Formula & Space group & System & Method & Remark & Result \\
\hline
ZrCuGaAl & No. 47 & - & GGA-PBEsol & - & bulk modulus 122 GPa \\
SrCo2In2 & No. 139 & in the SrIr2In2 lattice & AM05 & - & net spin moment 0.37 μB per atom \\
Zr2CuGe & No. 123 & in the Ti2CuGe lattice & r²SCAN & doubtful & average Fermi velocity 3.918 10⁵ m/s \\
NbWS3Te & No. 156 & - & rVV10 & - & average DOS within approximately ±0.2 eV of the Fermi level 0.546 states/eV per atom; G_H 27.92 GPa; VRH Young's modulus 71.50 GPa; C11 170.3 GPa; C12 46.04 GPa; C13 13.51 GPa \\
MgYAlSn2 & No. 156 & - & PET-OMat-S (machine-learned potential) & - & bulk modulus 50 GPa \\
TiAl4 & No. 87 & - & SOGGA & - & V/N 15.8 Å³/atom \\
Cd3HgZn2Te6 & No. 8 & +2% biaxial strain parallel to (100) & HISS & - & theoretical E_g 1.59 eV \\
MoAu5 & Cmmm & - & SCAN+rVV10 & not the ground state & average DOS within approximately ±0.2 eV of the Fermi level 0.492 states/eV per atom; spin polarization near the Fermi level 7.49 %; highest spin moment of any atom 2.331 μB \\